Simulation summary

r²SCAN predicts that GeRuS [Pmn21] has an electron density of states mass of 1.5 m_e, an effective density of conduction states at 300 K of 4.6e+19 per cm³, a distance to the next conduction band of 0.37 eV, a hole mass of 1.1 m_e, a hole density of states mass of 3.3 m_e and an effective density of valence states at 300 K of 1.5e+20 per cm³.